When ZrHfSiO6 (space group P2) is calculated with DFT-HSE06, the calculated band gap is 6.27 eV.
When HfZrS4 (space group P2/m) (-2% biaxial strain in the (100) plane) is calculated with DFT-PBEsol, the hole mass (harmonic mean over directions) is 0.596 m_e.